DFT results

α-AlF3(01-12) with a single AlF3 ad-unit, ligand transfer F* + Hhfac → hfac* + HF, which hands hfac to the added Al atom (originally bonded to 5 F), periodic surface cell, 1.92 nm² in area by r2SCAN+rVV10 => O-Al distance at the transition state (a bond that the reaction forms) 1.93 Å, H-F distance at the transition state (a bond that the reaction forms) 1.09 Å, H-O distance at the transition state (a bond that the reaction breaks) 1.28 Å, F-Al distance at the transition state (a bond that the reaction breaks) 1.88 Å, lower bound on the transition state's imaginary frequency 403 cm-1